Formula	Symmetry	System	Functional	Remark	Enthalpy of formation [eV per atom]
Pd2 S6 Si1	C2/m	-	PBEsol	doubtful: it includes the strain energy of another functional's geometry	-0.41
Al3Se2S	P3m1	-	LDA	-	-0.77
CuAlSSe	Pc	P1 order with 50% unlike pairs	PBEsol	doubtful: it relaxed to a cell whose proportions differ from the given one's by over 8%	-0.71
ordered In0.375Ga0.625As	R3m	R3m chemical order, 38% hetero-pairs	PBEsol	-	-0.24